Simulation summary

With r2SCAN meta-GGA, we obtain for interfacial Mn in the Cu(111)/N-TiN(111) coincidence interface (N-terminated TiN) (substituting for Cu 0.8 Å from the interface plane, one solute atom per 0.66 nm², matched at 4:3 surface cells, rotated by 30°, TiN strained by -2.4% and -2.4%) (remark: not checked against measurements; an idealized interface, with no sites tried inside the TiN) a segregation energy relative to a substitutional site in bulk Cu (negative = favorable segregation) of -0.72 eV.